Calculated properties

* short-circuited IrAl/PbTiO3/IrAl (001) heterostructure with Ir-terminated IrAl and with PbTiO3 in the tetragonal P4mm phase, 17 cation planes thick, ending in TiO2, CsCl-type IrAl strained to fit the film, abrupt single-domain model, at the interface that the polarization points away from: r2SCAN+rVV10 (remark: not checked against measurements; the electrode is strained by up to 8.3%) areal density of contacts from the film's O to the electrode's Ir 13.3 per nm², shortest length of contacts from the film's O to the electrode's Ir 2.06 Å, mean length of contacts from the film's O to the electrode's Ir 2.06 Å, areal density of contacts from the film's Ti to the electrode's Ir 26.6 per nm², shortest length of contacts from the film's Ti to the electrode's Ir 3.03 Å, mean length of contacts from the film's Ti to the electrode's Ir 3.03 Å
* a shorted capacitor of polar (Pca21) HfO2 (001) between O-ended IrO2(100) electrodes, 8 cation planes thick, rutile IrO2 strained to fit the film, abrupt single-domain model, polarization counted from cubic fluorite, at the interface that the polarization points away from: r2SCAN+rVV10 (remark: not checked against measurements; the electrode is strained by up to 5.1%; the film became distorted at an interface; the film reconstructed here) areal density of contacts from the film's O to the electrode's Ir 7.6 per nm², shortest length of contacts from the film's O to the electrode's Ir 1.86 Å, mean length of contacts from the film's O to the electrode's Ir 1.95 Å, areal density of contacts from the film's Hf to the electrode's O 11.5 per nm², shortest length of contacts from the film's Hf to the electrode's O 2.12 Å, mean length of contacts from the film's Hf to the electrode's O 2.37 Å